compound & system & method & remark & result \\
\hline
Gd-doped wurtzite Al$_{0.67}$Sc$_{0.33}$N with Gd on 12.5% of cation sites & zero pressure, one Al$_{26}$Sc$_{16}$Gd$_6$N$_{48}$ SQS & r2SCAN+rVV10 & not checked against measurements & lattice constant a 3.367 Å; cell length c 5.041 Å \\
Ruddlesden-Popper Sr$_2$TiO$_4$ with 1 La and 1 Na substituting for Sr per 4 formula units & lowest arrangement found, stress-free, space group Cm, the ideal Ruddlesden-Popper cell's axes a ≤ b & DFT-LDA & not checked against measurements & a 3.821 Å; length of lattice vector b 3.822 Å; unit-cell dimension c 12.357 Å; volume per f.u. 90.24 Å^3; average inter-octahedral bond angle at the shared anions 174.0 °; greatest deviation of any interaxial angle from 90° 0.1 ° \\
La-doped wurtzite Al$_{0.75}$Sc$_{0.25}$N with La on 16.7% of cation sites & (0001) growth plane, -1% biaxial strain, disorder represented by a single quasi-random Al$_{28}$Sc$_{12}$La$_8$N$_{48}$ supercell & DFT (PBEsol) & not checked against measurements & lattice constant a 3.334 Å; cell length c 5.241 Å \\
zinc blende AlN with Zn on 6.25% of the cation sites and compensating vacancies on 2.08% of the N sites & stress-free, one quasi-random Al45Zn3N47 cell & DFT (PBEsol) & not checked against measurements & lattice constant a 4.396 Å \\
polar o-Hf$_{0.5}$Zr$_{0.5}$O$_2$ with 12.5% of the cations replaced by Lu and 3.12% of the O sites left vacant as compensation & zero pressure, one Hf$_{14}$Zr$_{14}$Lu$_4$O$_{62}$ SQS & DFT (PBEsol) & not checked against measurements & lattice constant a 5.235 Å; unit-cell dimension along the b axis 5.062 Å; cell length c 5.105 Å \\
ferroelectric orthorhombic (Pca2_1) ZrO$_2$ with 3.12% uncompensated oxygen vacancies (per O site) & σ = 0, Zr$_{32}$O$_{62}$ supercell & hybrid DFT (HSE06) & not checked against measurements & lattice constant a 5.264 Å; unit-cell dimension along the b axis 5.059 Å; cell length c 5.067 Å \\
wurtzite ZnO with Mg on 16.7% of the cation sites & stress-free, one quasi-random Zn40Mg8O48 cell & r2SCAN+rVV10 & not checked against measurements & lattice constant a 3.232 Å; cell length c 5.179 Å \\
wurtzite AlN with Nd on 8.33% of the cation sites & stress-free, one quasi-random Al44Nd4N48 cell & hybrid DFT (HSE06) & not checked against measurements & lattice constant a 3.177 Å; cell length c 5.051 Å \\
B-doped layered hexagonal GaN (4.17% of cation sites, layers held flat) & film constrained in plane to the (0001) net of the wurtzite phase, equibiaxial strain +3%, alloy modeled by one Ga$_{46}$B$_2$N$_{48}$ SQS & DFT-LDA & not checked against measurements & lattice constant a 3.220 Å; cell length c 4.825 Å \\
rock salt ZnO with Sc on 4.17% of the cation sites and compensating vacancies on 2.08% of the cation sites & stress-free, one quasi-random Zn45Sc2O48 cell & DFT-LDA & - & lattice constant a 4.217 Å \\
Sc-doped wurtzite AlN with Sc on 37.5% of cation sites & zero pressure, one Al$_{30}$Sc$_{18}$N$_{48}$ SQS & DFT (PBEsol) & - & lattice constant a 3.289 Å; cell length c 4.971 Å \\
In,Ta-codoped polar orthorhombic HfO$_2$ (Pca2₁) with 6.25% In and 6.25% Ta on the cation sites & zero pressure, one Hf$_{28}$In$_2$Ta$_2$O$_{64}$ SQS & hybrid DFT (HSE06) & not checked against measurements & lattice constant a 5.249 Å; unit-cell dimension along the b axis 5.028 Å; cell length c 5.062 Å \\